Computed values

The band of the bend of OH bonded to Ga and In (the highest in wavenumber of 3 such; one mode per cell) at the reacting site after the step O-H* + O-AlCl2* → (O)2AlCl* + HCl (earlier: AlCl3 monomer binds at O-H and loses Cl as HCl) on a-InGaZnO4 (6.9 OH/nm²) (in-plane cell area of 1.2 nm²) was studied in r2SCAN+rVV10 (remark: such values missed their lab check in r2SCAN+rVV10; one small patch, and a learned potential made the glass; other bonds also changed, which the equation doesn't show; the product may have lower forms), where its ν̃_harm equals 1227 cm^-1 and its harmonic frequency ω of the deuterated analog (D for H) equals 899 cm^-1.

An F atom (bonded to B, and to Hf of the surface; one of 2 alike) of intact adsorbed BF3 on HfO2(001) (monoclinic, fluorinated, bridging F: 7.6 nm⁻²) (coverage 0.95 × 10¹⁴ cm⁻²) was studied in PBEsol ΔSCF on r2SCAN+rVV10 geometries (remark: its lab check passed, but had no case like this; one of several forms of this termination; the surface is metastable, as it has a lower form), where its EB(F 1s) (adsorbate-free surface E_vac = 0, calibrated to one experimental line) equals 692.02 eV.

The reaction O-H* + GaMe3 → O-GaMe2* + CH4 (first ligand exchange) on chlorinated α-Al2O3(0001), with 5.1 terminal Cl and 5.1 bridging OH per nm² (A = 1.37 nm² per surface cell) was studied in r2SCAN+rVV10, where its zero-point correction to E_ads before reaction equals 0.05 eV.

An Y–C defect pair (YZr–CO) in HfZrO4 [#7] (polar orthorhombic phase, Hf and Zr in alternate (001) planes, charge +2, spin 1/2, on the O site with 2 Hf and 2 Zr at a mean 2.19 Å, about C1 symmetry, nucleus: C with 2 O at 1.38 to 1.39 Å, 1 Hf at 2.26 Å and 2 Zr at 2.34 to 2.75 Å, part of the defect and with the most spin) was studied in PBEsol on HSE06 geometries, where its isotropic ¹³C hyperfine coupling constant equals 51.8 MHz, its ¹³C anisotropic hyperfine parameter b (A∥ = a + 2b) equals 55.2 MHz and its spin density integrated over the atom's Voronoi cell equals 0.506 electrons.

A Zn atom (bonded to 3 O; to 4 O without the defect; 1.90 Å from the defect) at an O vacancy with one H 2.2 Å away (charge -1; as H on metal; the missing O was bonded to 4 Zn; the metals nearest to the vacant site are Zn at 1.6 Å, Zn at 1.6 Å, Zn at 1.9 Å, Zn at 2.3 Å and Zn at 3.4 Å) in a-InZnO (In:Zn = 1:5) was studied in r2SCAN (remark: such values missed their lab check; a learned potential made the glass; it may ionize in a larger cell; metals trap two of the electrons, and in HSE06 such forms are almost never as stable as charge +1; the sign means little, as η is near 1), where its ⁶⁷Zn C_Q equals 20.6 MHz and its EFG tensor asymmetry equals 0.92.

Within DD-r2SCAN + one-dimensional multiphonon theory with HSE06 coupling, Tc on the Ti site (TcTi) in rutile (TiO2) (net magnetization 2 μB (q = +1), 3 μB (q = 0)) (remark: depends on the cell's size; the host also self-traps holes; from an extrapolated curve; depends on where the coupling is taken; such values missed their lab check badly, and real capture can be far faster) is found to have a direct nonradiative multiphonon hole capture cross section at T = 300 K, initial charge state 0 of 1.4e-19 cm².

Within HISS, a C–Al defect pair (C_i–Al_Si) in diamond cubic Si [#227] (total magnetization (μB): 1 for q = 0, 0 for q = -1, metastable minimum for q = -1) (remark: this method missed its lab check) is found to have a (0/-) defect level above the top of the valence band of 1.19 eV and a (0/-) defect level below the bottom of the conduction band of 0.23 eV.

Within PBEsol, Pd2Si [#189] (Fe2P structure, under uniaxial tensile stress along [0001]) (remark: the same calculation in r2SCAN missed its lab check; in r2SCAN an instability sets in before the peak) is found to have a tensile σ_ideal (first true-stress peak) of 26.9 GPa.

A C atom (bonded to 3 H and C; one of 3 alike) of intact adsorbed tBuOH on bare Mo(110) slab (coverage 0.89 × 10¹⁴ cm⁻²) was studied in PBEsol ΔSCF on r2SCAN+rVV10 geometries (remark: not checked against measurements), where its core-level C 1s binding-energy shift (relative to C bonded to 3 H and C in gaseous tBuOH, after adding the adsorbate-free surface's work function) equals -0.92 eV.

V_O with added F near the a-Al2O3/a-SiO2 interface (at a depth of 5.2 Å in amorphous Al2O3 from interface 1) was studied in HSE06 (remark: one site in one model; shallow levels aren't counted; includes a wider rearrangement of the stack), where its stable charge state q at EF = EV (amorphous Al2O3) equals 1 e and its stable charge state at the CBM of amorphous Al2O3 equals -1 e.

Within transition-state theory on RPBE with r2SCAN+rVV10's prefactor, a single Ag adatom on Cu(100) under 3% of biaxial tension (remark: not checked against measurements; the prefactor is assumed, and may be tenfold off) is found to have a kex per path, adatom ↔ surface atom (T = 25 °C) of 1.8 s⁻¹, a kex per path, adatom ↔ surface atom (T = 100 °C) of 490 s⁻¹, a kex per path, adatom ↔ surface atom (T = 250 °C) of 300000 s⁻¹ and a kex per path, adatom ↔ surface atom (T = 400 °C) of 1e+07 s⁻¹.

Within LAK on r2SCAN geometries, crystalline InGaZnO4 (R3m) containing 4.9×10²⁰ cm⁻³ of substitutional Zr on 4% of the In positions (crystal with separate Ga and Zn layers, neutral dopants in a periodic supercell, undoped r2SCAN lattice parameters, without SOC) (remark: the same calculation in HSE06 missed its lab check) is found to have a calculated band gap change of the undoped host at the same electron concentration in a jellium background of 0.006 eV, a blue shift of the absorption edge of the undoped host at the same electron concentration in jellium of 0.773 eV, an optical effective mass m*_opt of the dopant-free host with as many extra electrons and a uniform neutralizing background of 0.359 m_0 and an unscreened plasma frequency of the undoped host with the same number of electrons in a jellium background of 1.37 eV.

An O atom (bonded to 3 Ga; to 2 Ga without the defect; 3.55 Å from the defect) at an O vacancy (charge +2; the missing O was bonded to 3 Ga; nearest metals Ga at 1.4 Å, Ga at 2.2 Å, Ga at 2.4 Å, Ga at 3.4 Å and Ga at 3.5 Å) in a-InGaO (In:Ga = 1:5) was studied in r2SCAN (remark: such values missed their lab check; a learned potential made the glass; the structure isn't a minimum in HSE06; includes a lasting rearrangement of the glass), where its electric quadrupole coupling constant C_Q of the O-17 nucleus equals 4.92 MHz and its EFG tensor asymmetry equals 0.49.

Within rev-vdW-DF2, the reaction NiCl2* → NiCl* + Cl* on Ni-terminated δ-Ni2Si(100) (axes b < a < c) precovered with 7.6 CH3 per nm² (1.05 nm² cell) (remark: this method missed its lab check on clean surfaces' barriers; the surface itself rearranges; the layer rearranges into a higher form than its reference, and a lower one may exist; the saddle has no imaginary mode on a rigid slab; the search may have missed a lower arrangement of the layer) is found to have an Ea of the reverse step, with the products adsorbed apart as the reference of 0.76 eV.

Cu on Zn's site next to Mg on Zn's site in wurtzite ZnO [P63mc] (charge +1, spin 1, about C1 symmetry, nucleus: Zn with 4 O at 1.95 to 2.04 Å, 3.31 Å from the atom with the most spin) was studied in DD-PBE0 on HSE06 geometries, where its zinc-67 nuclear quadrupole coupling constant (NQCC) equals 12.3 MHz and its spin density integrated over the atom's Voronoi cell equals 0.003 electrons.

Within r2SCAN+rVV10, the band of the N-H stretch of weakly hydrogen-bonded NH2 bonded to Si (one mode per cell) at the reacting site before the step N-HfCl2(NH2)* + NH3 → N-HfCl(NH2)2* + HCl (earlier: HfCl4 binds at N-H and loses Cl as HCl, then NH3 replaces the grafted group's Cl with NH2, releasing HCl) on NH2/NH-terminated β-Si3N4(0001) (6.0 NH2 nm⁻², 6.0 NH nm⁻²) (in-plane cell area of 1.5 nm²) (remark: such values missed their lab check in r2SCAN+rVV10) is found to have a ν̃_harm of 3362 cm^-1 and a harmonic frequency ω of the deuterated analog (D for H) of 2444 cm^-1.

the reaction cyclo[C(CHCH3)CH(O)CHCHCH]* → cyclo[C(CHCH2)CH(O)CHCHCH]* + H* on Rh(100) was studied in rev-vdW-DF2, where its breaking C-H bond distance at the TS equals 1.40 angstrom, its absolute value of the transition-state imaginary frequency, frozen slab equals 595 cm^-1, its total net Bader charge of the adsorbed species in the TS geometry equals -0.62 e and its ZPE difference between transition state and initial state equals -0.15 eV.

An interstitial Zn atom (Zn_i) in GaAl3P4 [#215] (ordered alloy) was studied in G0W0@r2SCAN + r2SCAN relaxation energies (remark: a lower state may be missing; the guest may have taken a host atom's site; not converged with the cell's size; not checked against measurements), where its (2+/0) defect level above the top of the valence band equals 1.54 eV.

The reaction CuBr* → Cu vacancy + CuBr(g) at a top Cu atom (originally bonded to 3 Cl) on (110) CuCl surface (surface area of 1.60 nm² per cell) was studied in RPBE//r2SCAN+rVV10 (remark: not checked against measurements; the whole slab distorted, so it may not be the real surface), where its etch product desorption energy equals 1.59 eV.

The removal of one surface atom as AsO(g) on O-covered GaAs(110) at a coverage of 17.7 O atoms/nm², starting from the clean surface (surface area of 1.35 nm² per cell) was studied in RPBE//r2SCAN+rVV10 (remark: not checked against measurements; a rebuilt layer, which a real surface needn't reach; an upper bound), where its E_removal (easiest site found, any ligands from the surface) equals 2.55 eV.

Within HSE06, a Cu–Hf defect pair (Cu_i–Hf_Si) in α-quartz SiO2 (charge +2, spin 1/2, about C1 symmetry, nucleus: Hf with 4 O at 1.88 to 2.02 Å, part of the defect, 2.97 Å from the atom with the most spin) is found to have a spin density integrated over the atom's Voronoi cell of -0.003 electrons and a d-orbital spin population in the atom's PAW sphere of -0.004 electrons.

Within harmonic transition-state theory on optB88-vdW//rev-vdW-DF2, Si3H8* → SiH3SiH2SiH2* + H* over Si-terminated tetragonal MoSi2(112) in the presence of 1.8 C6H6 per nm² (in-plane cell area 1.65 nm²) (remark: the same calculation in rev-vdW-DF2 missed its lab check on clean surfaces' barriers; an adsorbed state may be short-lived) is found to have a log10 of the reverse rate coefficient in s⁻¹ per surface site at 300 °C, for unit coverages of the reacting species of 0.2.

the aqueous cleavage of the Si-H bond of Si(OSiH3)(SiH3)2-H (a cluster model of silicon's native oxide) by NH2O⁻ (3 further explicit waters, etchant at 1 mol/L, associative path) was studied in ωB97M-V/SMD//B3LYP-D4 (remark: this method missed its lab check), where its Gibbs free energy of the first transition state (Si-O bond formation and H transfer) relative to the separated reactants at 25 °C equals 11.5 kJ mol⁻¹, its ΔG(separated reactants → intermediate adduct) at 25 °C equals -26.6 kJ mol⁻¹, its Gibbs free energy of TS2 (Si–H bond cleavage with H transfer) relative to the separated reactants at 25 °C equals 46.3 kJ mol⁻¹ and its relative free energy of the product complex (PC) at 25 °C, with the sum of the isolated reactants set to zero equals -82.5 kJ mol⁻¹.

Within B3LYP-D4/C-PCM, Si–Ge bond cleavage in SiH2(GeH3)-GeH3 (a cluster model of SiGe) by HF2⁻ in aqueous solution (4 extra explicit H2O, [etchant] = 1 M, associative pathway) (remark: this method missed its lab check; ωB97M-V's barriers for Ge and SiGe are far above those from measured etch rates) is found to have a ΔG at 25 °C from the lower to the upper of the two points defining the ωB97M-V barrier of 101.3 kJ mol⁻¹.

A S–C defect pair (SN–CN) in wurtzite AlN [#186] (charge +1, spin 1/2, about Cs symmetry, nucleus: C with 4 Al at 1.94 to 2.03 Å, part of the defect and with the most spin) was studied in DD-PBE0 on HSE06 geometries, where its isotropic ¹³C hyperfine coupling constant equals 28.6 MHz, its ¹³C anisotropic hyperfine parameter b (A∥ = a + 2b) equals 57.2 MHz and its spin density integrated over the atom's Voronoi cell equals 0.638 electrons.

the reaction CHC* → CH* + C* on Ir(100) was studied in rev-vdW-DF2, where its breaking C–C bond length in the transition state equals 1.95 angstrom, its absolute value of the transition-state imaginary frequency, frozen slab equals 419 cm^-1, its total net Bader charge of the adsorbed species in the TS geometry equals -0.66 e and its ZPE difference between transition state and initial state equals -0.07 eV.

Within r2SCAN, an O atom (bonded to 2 In and 2 Ga; 3.94 Å from the defect) at interstitial H (charge -1; as H on metal; nearest metals Ga at 1.7 Å, In at 2.3 Å, Ga at 2.9 Å, Ga at 3.2 Å and In at 3.3 Å) in a-InGaO (In:Ga = 3:1) (remark: such values missed their lab check; a learned potential made the glass; usually not the lowest form at this charge) is found to have an electric quadrupole coupling constant C_Q of the O-17 nucleus of -2.43 MHz and an EFG tensor asymmetry of 0.64.

Interstitial I (I_i) diffusion in RhAl [#221] was studied in r2SCAN (remark: not checked against measurements; the small cell strains the interstitial, raising its energy; the small cell strains the saddle, raising its energy), where its Em (3D diffusion, without ZPE) equals 0.73 eV and its 3D migration energy barrier Em with zero-point correction equals 0.72 eV.

An isolated 1.14 nm thick (001) slab of TaP [#109] (asymmetric slab of 8 atomic layers, ordered F adlayer (9 atoms/nm²) on the Ta-terminated top surface, 300 K, transport along the lower-conductivity in-plane <100> direction) was studied in RPBE on rescaled r2SCAN geometries (remark: not checked against measurements), where its Sharvin conductance per unit width equals 3.30 G₀/nm, its ballistic conductance normalised to cross-sectional area equals 0.222 ×10¹⁵ S/m², its ballistic conductance per unit area normalised by its bulk value equals 4.41 and its conductivity normalised by its bulk value at the same constant τ equals 2.83.

Within rev-vdW-DF2, CH2C(CH2)NH2 adsorbed on the Si-terminated NiSi2(111) surface precovered with 15.6 Si atoms/nm² (in-plane cell area 1.15 nm²) (remark: the surface itself rearranges; the layer rearranges into a lower form than its reference) is found to have a smallest bond length between C of the adsorbate and Si of the surface of 2.01 angstrom, a carbon–carbon bond length in the adsorbate of 1.47 angstrom and a r(C–N) within the adsorbate of 1.33 angstrom.

the transition state for H penetration into the Si-terminated TaSi2(10-12) surface (most weakly bound H adatom at a coverage of 9.8 atoms/nm² (10 per cell), the rest remaining adsorbed, between its most stable surface site and its most stable subsurface site within 2.15 Å of the surface) was studied in rev-vdW-DF2, where its frequency ν of the softer of the two H vibrations perpendicular to the diffusion path, host held fixed equals 940 cm^-1 and its H vibrational frequency (higher of two transverse modes, frozen lattice) equals 1649 cm^-1.

Within r2SCAN, interstitial hydrogen in amorphous indium hafnium zinc oxide (In:Hf:Zn = 3:1:2) (in charge state -1, bonded as H–O(In)2 with O–In distances 2.18, 2.22 Å, next O 2.87 Å from H) (remark: a learned potential made the glass; this method's wavenumbers just missed their lab check) is found to have a harmonic O–H stretch wavenumber of 3553 cm^-1, a r(O–H) of 0.972 angstrom and a Bader atomic charge of H of 0.51 e.